Computed values

- Zr2NbIn in P4/mmm: PBEsol energy of formation -0.2 eV/atom
- monoclinic NbSn2Se2S4 in C2/m: r2SCAN-L (remark: doubtful: it includes the strain energy of another functional's geometry) energy of formation -0.6 eV/atom
- SrCaAg4Ge2S8 in P222: LDA energy of formation -0.8 eV/atom
- tetragonal HfZrPt2GaBi in I-4: HSE06 energy of formation -1.0 eV/atom
- hexagonal CoCuSn3 in P63mc: r2SCAN energy of formation 0.1 eV/atom
- tetragonal PtNi3Al4 in I4/mmm: PET-OMat-S (machine-learned potential) energy of formation -0.7 eV/atom
- InBi3Te4 in I4/mmm: r2SCAN energy of formation -0.2 eV/atom
- tetragonal Ta3Nb4N7 in I4/mmm: r2SCAN-L (remark: doubtful: it includes the strain energy of another functional's geometry) energy of formation -1.1 eV/atom
- trigonal TlMnSbI6 in P312: HSE06 energy of formation -0.7 eV/atom
- hexagonal ZrFeGa in P-62m: r2SCAN energy of formation -0.2 eV/atom
- orthorhombic Zr3AuC in Cmcm: AM05 (remark: doubtful: it includes the strain energy of another functional's geometry) energy of formation -0.7 eV/atom
- stibnite Sb2S3 in Pnma: r2SCAN+D4 (remark: doubtful: it includes the strain energy of another functional's geometry) energy of formation -0.4 eV/atom; vs measured: formation enthalpy -36 kcal/mol (298 K)